Computed values

When the band of the bend of OH bonded to Hf and Si (one mode per cell) at the reacting site before the step O-HfCl3* + O → O-HfOCl2* + Cl (earlier: HfCl4 binds at O-H and loses Cl as HCl) on (101) surface of α-cristobalite SiO2 with 4.9 Q³ silanols/nm² (A_cell = 1.6 nm²) is calculated with r2SCAN+rVV10 (remark: not checked against measurements), the infrared intensity (per cell, field normal to the surface) is 140 km/mol.
We ran r2SCAN+rVV10//rev-vdW-DF2 on the reaction Zr(C2H5)F3* → Zr(C2H4)F3* + H* on Al-terminated D023-ZrAl3(110) (remark: the same calculation in rev-vdW-DF2 missed its lab check; the barrier may be too low, as DFT didn't follow the whole path) and found that its activation barrier from the adsorbed reactant is 0.58 eV.